DFT results

Within r2SCAN, K3La(AsO4)2 (space group P21) is found to have an energy above the convex hull of 0.0 meV per atom, a cohesive energy of 4.73 eV atom⁻¹ and a volumetric mass density of 3.98 g/cm3.
GaAlS3 (space group Cmc21) was studied in r2SCAN, where its band gap Eg neglecting spin-orbit coupling (r2SCAN) equals 2.93 eV.
Within r²SCAN+U, NaAg2MnCl6 (space group P1) is found to have a dNN(Mn–Cl) of 2.48 Å, a dNN(Ag–Cl) of 2.53 Å and a dNN(Na–Cl) of 2.72 Å.
Within r²SCAN+rVV10, Ho5CoSb2 (space group Pnma) is found to have a number of electrons in occupied 5p states per Sb atom of 3.8 and a normalized first moment of the occupied Sb 5p projected density of states about EF of -3.17 eV.
Nb2Au (space group Fmmm) was studied in r2SCAN, where its colour parameter L* equals 82, its redness (a*) equals 2, its b* (CIELAB color) equals 2 and its C*ab equals 3.
K4YPu3O12 (space group P-1) was studied in r²SCAN+U, where its dNN(Pu–O) equals 1.98 Å, its dNN(Y–O) equals 2.25 Å and its dNN(K–O) equals 2.98 Å.
Within r2SCAN, CaMgAu2Al (space group I-4m2) is found to have an imaginary part of the interband dielectric function at 3 eV of 4.8 and an imaginary part of the interband dielectric function at 5 eV of 4.9.
CuSiO3·H2O (space group R-3) was studied in r2SCAN, where its density-of-states mass of conduction electrons equals 16 m_0, its Nc at 300 K equals 1.7e+21 cm⁻³, its CB1–CB2 separation within the CBM spin channel equals 0.00 eV, its hole effective mass mh* equals 9.5 m_0, its density-of-states mass md* for holes equals 5.5 m_0 and its effective density of states for holes at T = 300 K equals 3.2e+20 cm⁻³.